compound  system  method  remark  atomic s spin population ρ<sub>s</sub> in the PAW sphere [electrons]  p-orbital spin population in the atom's PAW sphere [electrons]  spin-up minus spin-down d occupation in the atom's PAW sphere [electrons]
amorphous InGaZnO4 (cooled at 270 K/ps)  Zn atom (neighbours O at 1.89, 2.06, 2.17 and 2.19 Å; nearest metal Zn at 2.96 Å; 4.45 Å from the defect) at an O vacancy (charge +1; the missing O was bonded to 3 In and 1 Ga; nearest metals In at 1.5 Å, In at 2.1 Å, In at 2.4 Å, Ga at 2.8 Å and In at 3.6 Å)  r²SCAN  a learned potential made the glass; this form is never the stable one in HSE06  0.004  0.002  0.001